Formula & Case & Functional & Remark & Mean O-Si ICOHP (added O bonded to 2 Si) [eV] & Mean O-Si bond order ICOBI (added O bonded to 2 Si) \\
\hline
O/NiSi(010) (coverage 7.1 atoms nm⁻², clean starting surface, Pnma cell with b shortest) & 1.13 nm^2 surface supercell & r²SCAN+rVV10 & a rebuilt layer, which a real surface needn't reach; from a provisional projection; the starting surface has a lower form & -8.16 & 0.73 \\